r2SCAN+rVV10 run on bare CoSi2(111), ending in a Si-Co-Si trilayer, surface Si atom (bonded to 3 Co and 2 Si, and to I and Ti of the adsorbate; level with the adsorbate-free surface's top heavy atom; one of 2 alike) beside intact adsorbed TiI4, coverage 0.91 per nm² (remark: partly dissociated, with a bond stretched by over 18%; at best metastable, as a reacted form is lower) finished: min. Si-Co bond distance = 2.19 Å, maximum bond distance r_max(Si–Co) = 2.31 Å, smallest bond length d(Si–Si) = 2.56 Å, longest Si–Si bond length = 2.60 Å, silicon–iodine bond distance to the adsorbate = 2.74 Å, silicon–titanium bond distance to the adsorbate = 2.81 Å